DFT results

Calculations on Sr16CuZr7O32 (P2/m, #10) with r²SCAN0 yield an E_f of -3.22 eV/atom.
Calculations on HgVO2(PO4) (P21/c, #14) with HSE06 yield a calculated band gap Eg of 4.85 eV.
Calculations on the (110) surface of CaCu4Al (Cmmm) with r²SCAN yield an E_surf of 1.22 J/m2.
With r²SCAN, we obtain for CoNiBe2 (Fm-3m) a net magnetization of 0.00 μ_B/atom.
With r²SCAN, we obtain for AlCr3O6 (R3, #146) a net magnetization of 0.30 μ_B/atom.
Calculations on MgTa2O6 (Pbcn) with r²SCAN yield a D_calc of 7.84 g/cc, an E_hull (compound itself excluded from the hull) of -47 meV per atom and a cohesion energy of 6.99 eV/atom.
With r²SCAN+rVV10, we obtain for K4Na14Ba9O18 (C2/m) a bulk modulus of 49 GPa.
Calculations on YCo (Pnma, #62) with r²SCAN yield a D_calc of 5.85 g/cc, an E_hull (compound itself excluded from the hull) of 24 meV per atom, a cohesion energy of 4.52 eV/atom and an electronic DOS g(EF) of 0.57 per eV per atom.